Relaxed structures from a DFT study of randomly placed As atoms on Al sites in Al (Fm-3m); 2.9 per 100 lattice sites

They can include metastable forms, forms that only their symmetry keeps from distorting, and reference structures, such as a clean host or a free molecule. Many lattices were held, and may come from another functional. Learned potentials proposed many of the starting structures, and made any amorphous part.

A periodic cell (202 Al and 6 As atoms), relaxed in PBEsol with the lattice free:
208
Lattice="3.9738 -10.0128 10.0426 4.0635 -8.1007 -12.178 14.0205 6.0217 -0.0308" pbc="T T T"
Al 12.083 -6.087 -10.191
Al 10.06 -4.073 -10.156
Al 14.063 -4.062 -10.165
Al 18.118 -4.064 -10.206
Al 16.082 -2.081 -10.173
Al 6.031 -8.075 -10.127
Al 8.063 -6.044 -10.134
Al 8.048 -8.066 -8.157
Al 12.057 -8.088 -8.173
Al 10.065 -6.07 -8.157
Al 14.049 -6.073 -8.163
Al 18.082 -6.079 -8.174
Al 12.051 -4.061 -8.152
Al 16.065 -4.069 -8.174
Al 14.051 -2.052 -8.153
Al 6.042 -10.087 -8.146
Al 10.084 -10.091 -8.146
Al 4.038 -8.08 -8.13
Al 6.035 -6.062 -8.133
Al 8.044 -4.064 -8.123
Al 16.056 -0.051 -8.133
Al 10.052 -12.097 -6.166
Al 8.042 -10.084 -6.168
Al 14.054 -8.082 -6.157
Al 18.06 -8.083 -6.171
Al 16.058 -6.067 -6.179
Al 18.067 -4.067 -6.162
Al 16.058 -2.073 -6.165
Al 6.034 -12.102 -6.147
Al 12.061 -10.091 -6.149
Al 6.043 -8.074 -6.13
Al 10.052 -8.072 -6.142
Al 4.044 -6.056 -6.115
Al 8.035 -6.069 -6.135
Al 12.054 -6.069 -6.144
Al 6.044 -4.055 -6.107
Al 10.04 -4.066 -6.126
Al 14.05 -4.059 -6.141
Al 12.047 -2.052 -6.126
Al 8.05 -2.044 -6.105
Al 14.027 -0.041 -6.14
Al 16.056 -12.103 -4.157
Al 18.052 -10.084 -4.159
Al 20.049 -8.071 -4.159
Al 18.047 -6.059 -4.151
Al 10.056 -14.102 -4.141
Al 8.038 -12.085 -4.137
Al 12.05 -12.093 -4.141
Al 6.034 -10.08 -4.125
Al 10.036 -10.077 -4.132
Al 14.052 -10.083 -4.145
Al 4.043 -8.079 -4.109
Al 8.03 -8.073 -4.126
Al 12.045 -8.071 -4.13
Al 16.045 -8.071 -4.148
Al 6.021 -6.053 -4.101
Al 10.033 -6.065 -4.115
Al 14.05 -6.062 -4.134
Al 8.041 -4.052 -4.1
Al 12.036 -4.068 -4.117
Al 4.028 -4.034 -4.068
Al 16.044 -4.047 -4.133
Al 14.021 -2.065 -4.112
Al 6.064 -2.042 -4.102
Al 10.048 -2.044 -4.1
As 16.012 -0.078 -4.114
Al 8.038 -0.039 -4.087
Al 12.054 -0.034 -4.093
Al 14.006 1.995 -4.079
Al 8.048 -18.094 -2.13
Al 9.963 -16.009 -2.117
Al 7.998 -14.053 -2.108
Al 12.037 -14.083 -2.125
Al 16.049 -14.072 -2.121
Al 6.018 -12.068 -2.104
Al 10.032 -12.079 -2.114
Al 14.039 -12.079 -2.13
Al 18.053 -12.081 -2.148
Al 8.024 -10.07 -2.106
Al 12.039 -10.077 -2.115
Al 16.045 -10.074 -2.135
Al 20.053 -10.074 -2.137
Al 6.026 -8.06 -2.088
Al 10.033 -8.074 -2.1
Al 14.044 -8.067 -2.115
Al 18.043 -8.058 -2.13
Al 8.042 -6.068 -2.092
Al 12.033 -6.061 -2.1
Al 16.038 -6.051 -2.122
Al 4.034 -6.038 -2.06
Al 6.075 -4.073 -2.072
Al 14.03 -4.055 -2.095
Al 10.031 -4.045 -2.085
Al 18.041 -4.036 -2.113
Al 16.037 -2.056 -2.082
Al 8.031 -2.023 -2.07
Al 12.036 -2.045 -2.083
Al 10.043 -0.04 -2.071
Al 14.012 -0.016 -2.064
Al 14.042 4.011 -2.052
Al 2.009 -4.038 -2.042
As 4.181 -2.088 -2.004
Al 6.045 -0.006 -2.048
Al 12.017 1.999 -2.045
Al 8.012 -16.089 -0.084
Al 10.023 -14.073 -0.093
Al 8.024 -12.061 -0.077
Al 12.027 -12.076 -0.099
Al 16.041 -12.07 -0.119
Al 6.02 -10.055 -0.073
Al 10.024 -10.069 -0.086
Al 14.031 -10.062 -0.108
Al 18.042 -10.07 -0.117
Al 8.025 -8.061 -0.071
Al 12.032 -8.061 -0.082
Al 16.035 -8.057 -0.105
Al 20.035 -8.052 -0.108
Al 4.016 -8.047 -0.055
Al 6.026 -6.056 -0.061
Al 10.03 -6.052 -0.073
Al 14.031 -6.047 -0.082
Al 18.036 -6.041 -0.102
Al 8.025 -4.036 -0.064
Al 12.025 -4.036 -0.064
Al 16.025 -4.042 -0.08
Al 10.01 -2.024 -0.052
Al 14.016 -2.039 -0.07
Al 12.019 -0.036 -0.081
Al 16.021 -0.031 -0.083
Al 14.037 2.001 -0.067
Al 4.002 -4.081 -0.034
Al 2.02 -2.002 -0.018
Al 6.044 -2.02 -0.017
Al 7.989 -0.02 -0.023
As 3.817 0.254 0.013
Al 6.016 2.026 -0.003
Al 10.019 2.004 -0.028
Al 12.038 4.043 -0.044
Al 8.019 -14.063 1.93
Al 10.022 -12.058 1.933
Al 14.026 -12.066 1.91
Al 6.014 -12.049 1.947
Al 12.022 -10.055 1.933
Al 16.026 -10.051 1.905
Al 10.028 -8.052 1.949
Al 14.025 -8.042 1.932
Al 18.023 -8.038 1.911
Al 12.025 -6.039 1.946
Al 16.017 -6.033 1.931
Al 14.012 -4.026 1.949
Al 18.029 -4.026 1.93
Al 16.016 -2.019 1.944
As 12.022 1.981 1.906
Al 8.017 -10.047 1.956
Al 6.01 -8.04 1.96
Al 8.031 -6.052 1.952
Al 3.987 -6.033 1.975
Al 6.047 -4.075 1.961
Al 1.96 -4.049 1.986
Al 10.012 -4.024 1.96
As 4.06 -2.155 2.029
Al 8.002 -2.02 1.982
Al 12.013 -2.003 1.959
Al 5.996 0.009 1.999
Al 9.986 -0.022 1.98
Al 14.025 -0.033 1.95
Al 6.006 -14.054 3.938
Al 14.031 -10.05 3.933
Al 16.02 -8.037 3.945
Al 18.019 -6.02 3.947
Al 8.014 -12.051 3.978
Al 6.001 -10.041 3.98
Al 10.019 -10.044 3.958
Al 3.987 -8.021 3.985
Al 8.009 -8.038 3.985
Al 12.022 -8.035 3.969
Al 5.998 -6.023 3.991
Al 10.007 -6.024 3.968
Al 14.019 -6.025 3.962
Al 3.976 -4.033 4.017
Al 8.001 -4.018 3.992
Al 12.005 -4.006 3.969
Al 16.013 -4.017 3.958
Al 9.995 -2.007 3.997
Al 14.009 -2.008 3.978
Al 12.002 -0.001 4.002
Al 16.005 0.004 3.971
Al 5.986 -12.066 5.975
Al 7.999 -10.041 5.985
Al 5.991 -8.022 6.007
Al 9.998 -8.026 5.969
Al 14.034 -8.04 5.958
Al 3.979 -6.015 6.03
Al 8.001 -6.01 5.996
Al 12.001 -5.991 5.97
Al 16.007 -6.012 5.978
Al 9.995 -4.001 6.003
Al 14.003 -4.001 5.99
Al 18.001 -4.004 5.967
Al 11.997 -1.991 6.006
Al 16.007 -1.991 5.991
Al 5.966 -10.034 7.979
Al 3.981 -8.009 8.031
Al 8.022 -8.002 7.995
As 12.052 -7.966 7.997
Al 9.981 -5.992 8.024
Al 14.023 -5.98 8.005
Al 16.012 -3.983 8.002

A periodic cell (202 Al and 6 As atoms), relaxed in PBEsol with the lattice free:
208
Lattice="4.026 -8.0429 -12.0657 -12.058 4.0326 -8.0446 8.039 12.0759 -4.0339" pbc="T T T"
Al -2.001 4.034 -22.12
Al 0.008 6.054 -22.122
Al -6.029 -1.993 -20.113
Al -4.006 0.006 -20.108
Al -2.01 2.026 -20.111
Al -4.017 4.036 -20.119
Al -0.005 4.042 -20.113
Al 2.007 6.049 -20.105
Al -2.014 6.054 -20.12
Al -0.004 8.06 -20.117
Al -6.028 -4.017 -18.094
Al -8.043 -1.997 -18.101
Al -4.018 -1.996 -18.097
Al -6.029 0.013 -18.098
Al -2.017 0.008 -18.093
Al -4.017 2.021 -18.104
Al 0.007 2.03 -18.105
Al 4.032 2.016 -18.102
Al -2.018 4.035 -18.104
Al 2.011 4.028 -18.112
Al 6.049 4.033 -18.108
Al -0.003 6.043 -18.11
Al 4.031 6.049 -18.113
Al -4.017 6.051 -18.114
Al -2.01 8.055 -18.107
Al 2.008 8.054 -18.102
Al -0.01 10.077 -18.125
Al -4.021 -4.017 -16.087
Al 0.009 -4.009 -16.08
Al -6.033 -2.007 -16.089
Al -1.997 -1.997 -16.087
Al 2.021 -1.99 -16.085
Al -8.042 0.007 -16.097
Al -4.023 0.018 -16.08
Al 0.016 0.012 -16.098
Al 4.03 0.006 -16.096
Al -6.031 2.029 -16.098
Al -2.008 2.022 -16.097
Al 2.02 2.025 -16.096
Al 6.046 2.02 -16.094
Al -4.016 4.042 -16.108
Al 0.003 4.035 -16.103
Al 4.03 4.036 -16.1
Al 8.037 4.035 -16.099
Al -2.013 6.049 -16.105
Al 2.022 6.028 -16.124
Al 6.038 6.047 -16.103
Al -4.015 8.055 -16.102
Al -0.01 8.053 -16.127
Al 4.043 8.077 -16.12
Al -2.015 10.079 -16.105
Al 2.013 10.068 -16.125
Al 0.001 -6.033 -14.074
Al -2 -4.018 -14.082
Al 2.018 -4.011 -14.063
Al -4.016 -2.015 -14.106
Al 0.007 -1.997 -14.074
Al 4.032 -2.003 -14.073
Al -6.042 0.004 -14.104
Al -1.968 0.018 -14.114
Al 2.015 0.015 -14.082
Al 6.036 0.003 -14.084
Al -8.032 2.028 -14.089
Al -4.029 2.046 -14.11
Al 0.015 2.023 -14.087
Al 4.024 2.019 -14.085
Al 8.045 2.019 -14.076
Al -6.036 4.035 -14.088
Al -2.012 4.032 -14.096
Al 2.023 4.035 -14.094
Al 6.043 4.022 -14.089
Al 10.054 4.036 -14.076
Al -4.028 6.033 -14.095
Al -0.014 6.011 -14.108
Al 4.044 6.023 -14.096
Al 8.037 6.048 -14.09
As 2 7.96 -14.051
Al -6.03 8.053 -14.092
Al -2.002 8.051 -14.089
Al 6.022 8.054 -14.087
Al -4.043 10.063 -14.122
Al 0.012 10.062 -14.121
Al 4.02 10.054 -14.091
Al -2.007 12.127 -14.148
As -2.035 10.268 -12.184
Al 4.026 -8.039 -12.064
Al 2.023 -6.03 -12.068
Al 0.003 -4.024 -12.066
Al 4.018 -4.016 -12.068
Al -1.976 -2.023 -12.077
Al 2.009 -2.004 -12.071
Al 6.03 -2.004 -12.068
Al -8.026 0.011 -12.085
Al -0.001 0.015 -12.072
Al 4.023 0.008 -12.072
As -3.961 0.05 -12.146
Al -10.044 2.042 -12.089
Al -6.045 2.036 -12.054
Al -1.98 2.05 -12.058
Al 2.01 2.019 -12.073
Al 6.035 2.018 -12.075
Al -8.039 4.041 -12.072
Al -4.018 4.024 -12.083
Al 0.012 4.032 -12.075
Al 4.031 4.025 -12.075
Al 8.043 4.028 -12.082
Al -6.028 6.048 -12.08
Al -2.015 6.036 -12.102
Al 2.02 6.018 -12.051
Al 6.032 6.039 -12.07
Al 10.047 6.047 -12.081
Al -4.019 8.044 -12.087
Al -0.026 8.074 -12.055
Al 4.029 8.068 -12.06
Al 8.04 8.054 -12.076
Al -6.012 10.076 -12.075
Al 1.991 10.095 -12.058
Al -4.053 12.128 -12.073
Al 0.017 12.118 -12.079
Al -1.998 14.098 -12.071
Al 2.008 -4.024 -10.059
Al 0.005 -2.019 -10.059
Al 4.028 -2.009 -10.068
Al -6.031 -0.019 -10.075
Al -1.998 0.003 -10.052
Al 2.016 0.002 -10.068
Al 6.031 0.004 -10.065
Al -8.053 2.021 -10.07
Al -4.02 2.033 -10.056
Al 4.037 2.009 -10.067
Al -10.048 4.036 -10.053
Al 2.036 4.013 -10.06
Al 6.032 4.025 -10.062
Al -6.038 4.052 -10.071
Al -2.002 4.053 -10.071
Al -4.038 6.023 -10.073
Al 0.042 6.005 -10.06
Al 4.025 6.035 -10.068
Al 8.04 6.049 -10.065
Al -8.036 6.055 -10.057
Al 2.005 8.054 -10.072
Al 6.031 8.061 -10.067
Al -8.023 10.074 -10.057
Al -4.023 10.062 -10.051
Al 4.014 10.065 -10.064
Al 0.006 2.022 -10.044
As -1.948 7.936 -9.972
Al -6.015 8.045 -10.05
Al 0.008 10.083 -10.032
Al -2.017 12.088 -10.029
Al 2.025 12.07 -10.035
Al -0.026 14.09 -10.035
Al 2.012 -2.015 -8.051
Al -4.017 -0.004 -8.067
Al -0.005 -0.007 -8.066
Al 4.025 0.007 -8.057
Al -2.043 2.027 -8.068
Al 2.033 2.015 -8.062
Al 6.019 2.012 -8.059
Al 0 4.043 -8.051
Al 4.033 4.034 -8.054
Al 6.024 6.04 -8.058
Al 4.019 8.053 -8.052
Al 8.038 8.063 -8.062
Al -2.014 -2.009 -8.041
As -6.072 2.05 -7.983
Al -8.072 4.06 -8.042
Al -3.997 4.057 -8.043
Al -6.038 6.032 -8.032
Al -2.003 6.02 -8.014
Al 2.026 6.038 -8.045
Al -4.051 8.051 -8.012
Al 0.045 8.051 -8.007
Al -2.014 10.069 -8.045
Al 2.016 10.068 -8.041
Al 6.032 10.055 -8.043
Al 0.006 12.085 -8.038
Al 4.022 12.076 -8.045
As -0.004 1.988 -6.061
Al 2.003 -4.013 -6.038
Al -0.003 -1.995 -6.044
Al -2.027 -0.016 -6.036
Al 2.029 -0.006 -6.04
Al -3.989 2.016 -6.012
Al 4.007 2.013 -6.036
Al -6.02 4.04 -6.01
Al -2.014 4.033 -6.008
Al 2.03 4.043 -6.024
Al -4.017 6.045 -6.029
Al 0.01 6.024 -6.029
Al 4.033 6.038 -6.032
Al -1.998 8.048 -6.045
Al 2.027 8.05 -6.024
Al 6.031 8.058 -6.044
Al 4.018 10.06 -6.028
Al 8.039 10.068 -6.044
Al 6.026 12.076 -6.035
Al -0.003 -0.008 -4.01
Al -6.02 2.016 -4.029
Al -2.022 2.015 -3.998
Al 2.022 2.03 -4.015
Al 0.015 4.043 -3.998
Al 4.038 4.035 -4.014
Al 2.027 6.042 -4.015
Al 4.035 8.048 -4.018
Al 6.018 10.075 -4.029
Al 0.003 2.015 -2.018
Al 2.018 4.033 -2.003

A periodic cell (202 Al and 6 As atoms), relaxed in PBEsol with the lattice free:
208
Lattice="0.0235 8.0338 12.0427 -0.0428 -12.0643 8.0374 16.1148 0.0541 -0.0046" pbc="T T T"
As 4.135 -1.967 1.909
Al -0.007 -2.011 1.971
Al 8.05 -1.983 2.011
Al 12.062 -1.977 1.993
Al 2.017 0.015 2.001
Al 6.08 0.049 2.005
Al 10.07 0.034 1.998
Al 14.094 0.062 1.986
Al 1.997 -6.025 4.026
Al 6.026 -6.011 4.024
Al 10.046 -5.999 4.019
Al 14.063 -5.976 4.029
Al 4.012 -4.006 4.019
Al 8.058 -3.989 4.016
Al 12.052 -3.994 4.013
Al 16.073 -4.03 4.013
Al 6.038 -1.998 4.031
Al 10.083 -1.978 4.014
As 14.112 -1.956 4.004
Al 4.027 0.014 4.016
Al 8.069 0.021 4.022
Al 12.071 0.052 4.023
Al 16.087 0.111 4.014
Al 2.022 2.016 4.013
Al 6.051 2.024 4.016
Al 10.079 2.046 4.014
Al 14.088 2.057 4.011
As 1.79 -2.025 4.097
Al 1.99 -8.008 6.042
Al 6.028 -8.014 6.029
Al 10.04 -8.014 6.027
Al 14.059 -7.986 6.007
Al 4.025 -6.018 6.039
Al 8.046 -6.012 6.03
Al 12.046 -5.998 6.034
Al 16.09 -5.979 6.041
Al 6.04 -4.013 6.032
Al 10.051 -3.99 6.035
Al 14.076 -3.991 6.044
Al 4.024 -2.002 6.009
Al 8.057 -1.983 6.02
Al 12.064 -1.966 6.039
Al 2.018 0.035 6.048
Al 6.055 0.024 6.029
Al 10.071 0.031 6.034
Al 14.088 0.066 6.044
Al 4.05 2.024 6.029
Al 8.068 2.034 6.021
Al 12.082 2.049 6.027
Al 16.11 2.064 6.031
Al 2.026 4.015 6.036
Al 6.064 4.034 6.026
Al 10.087 4.053 6.021
Al 14.099 4.065 6.021
Al 2.015 -4.046 6.061
Al 16.078 -1.959 6.079
Al 12.033 -12.02 8.034
Al 16.066 -12.002 8.03
Al 1.979 -10.048 8.011
Al 6.026 -10.039 8.03
Al 10.031 -10.014 8.026
Al 14.053 -10.006 8.021
Al 4.019 -8.036 8.04
Al 8.033 -8.015 8.036
Al 12.048 -8.005 8.029
Al 16.067 -7.994 8.03
Al 6.032 -6.013 8.047
Al 10.039 -6.008 8.038
Al 14.065 -5.99 8.031
Al 4.032 -4.009 8.037
Al 8.041 -3.999 8.036
Al 12.055 -3.991 8.036
Al 16.093 -3.977 8.031
Al 2.012 -2.004 8.024
Al 6.035 -1.997 8.017
Al 10.061 -1.979 8.032
Al 14.067 -1.961 8.034
Al -0.001 0.002 8.04
Al 4.039 0.007 8.03
Al 8.061 0.019 8.03
Al 12.069 0.044 8.036
Al 2.027 2.02 8.037
Al 6.061 2.031 8.033
Al 10.071 2.044 8.03
Al 14.094 2.058 8.036
Al 4.052 4.035 8.031
Al 8.077 4.04 8.027
Al 12.091 4.054 8.024
Al 16.121 4.078 8.025
Al 2.002 -6.032 8.069
Al 4.008 -10.061 10.033
Al 8.034 -10.015 10.046
Al 12.037 -10.008 10.037
Al 16.073 -10.003 10.022
Al 1.989 -8.068 10.035
Al 6.027 -8.035 10.043
Al 10.044 -8.005 10.038
Al 14.055 -8.011 10.037
Al 4.025 -6.026 10.039
Al 8.033 -6.009 10.043
Al 12.059 -6 10.046
Al 16.083 -5.985 10.035
Al 2.009 -4.003 10.034
Al 6.038 -4.006 10.038
Al 10.054 -4 10.04
Al 14.072 -3.982 10.033
Al -0.01 -2.017 10.028
Al 4.029 -1.998 10.035
Al 8.048 -1.988 10.036
Al 12.061 -1.98 10.034
Al 2.015 -0.012 10.038
Al 6.051 0.01 10.04
Al 10.059 0.033 10.03
Al 14.086 0.041 10.047
Al 0.004 2.005 10.036
Al 4.037 2.011 10.031
Al 8.068 2.032 10.032
Al 12.08 2.045 10.033
Al 2.029 4.035 10.03
Al 6.066 4.034 10.029
Al 10.076 4.04 10.028
Al 14.102 4.071 10.031
Al 4.058 6.035 10.041
Al 8.09 6.047 10.02
Al 12.099 6.065 10.035
Al 16.125 6.076 10.043
Al 4.017 -8.057 12.047
Al 8.022 -8.015 12.047
Al 6.007 -6.021 12.045
Al 10.053 -6.002 12.047
Al 14.088 -5.994 12.05
Al 4.04 -3.996 12.049
Al 8.039 -4.006 12.047
Al 12.062 -3.991 12.041
Al 16.071 -3.955 12.04
Al 6.043 -1.991 12.041
Al 10.059 -1.991 12.039
Al 14.08 -1.987 12.023
Al 0.006 -0.011 12.027
Al 4.032 0.011 12.049
Al 8.062 0.022 12.041
Al 12.053 0.032 12.017
Al 2.023 2.008 12.038
Al 6.062 2.024 12.038
Al 10.065 2.034 12.033
Al 14.095 2.063 12.017
Al 0.013 4.005 12.032
Al 4.045 4.007 12.009
Al 8.079 4.037 12.032
Al 12.079 4.053 12.031
Al 2.029 6.025 12.044
Al 6.101 6.046 12.007
Al 10.084 6.057 12.037
Al 12.051 -8.002 12.054
Al 16.064 -8.015 12.051
As 1.979 -6 12.075
Al 2.01 -2.025 12.059
Al 14.107 6.064 12.052
Al 12.062 -5.994 14.049
Al 14.07 -3.966 14.048
Al 4.044 -1.991 14.037
Al 16.093 -1.962 14.043
Al 1.994 0.014 14.038
Al 6.047 0.024 14.044
As 14.039 0.05 14.025
Al 0.011 2.016 14.04
Al 4.043 2.033 14.043
Al 12.054 2.063 14.048
Al 2.032 4.006 14.046
Al 6.088 4.008 14.046
Al 10.07 4.046 14.042
Al 14.101 4.03 14.028
Al 4.032 -6.025 14.075
Al 8.029 -6.012 14.053
Al 16.061 -5.987 14.067
Al 2 -4.017 14.064
Al 6.036 -4.008 14.058
Al 10.055 -3.995 14.054
Al 8.048 -1.987 14.054
Al 12.057 -1.995 14.055
Al 10.084 0.023 14.051
Al 8.074 2.024 14.05
Al 1.992 -6.02 16.056
Al 6.035 -6.024 16.073
Al 10.05 -6.002 16.057
Al 14.063 -5.983 16.064
Al 4.043 -4.037 16.065
Al 8.04 -3.997 16.057
Al 12.064 -3.985 16.063
Al 16.079 -3.993 16.066
As 2.054 -2.061 16.074
Al 6.024 -1.994 16.059
Al 10.057 -1.986 16.064
Al 14.106 -1.976 16.066
Al 4.044 0.035 16.054
Al 8.058 0.016 16.061
Al 12.061 0.024 16.072
Al 16.107 0.059 16.056
Al 1.996 -4.045 18.082
Al 6.039 -4.004 18.072
Al 10.051 -3.988 18.07
Al 14.075 -3.989 18.074
Al 4.039 -1.992 18.072
Al 8.05 -1.993 18.069
Al 12.07 -1.981 18.062
Al 16.097 -1.967 18.069
Al 4.021 -3.988 20.038
Al 8.045 -4.001 20.073
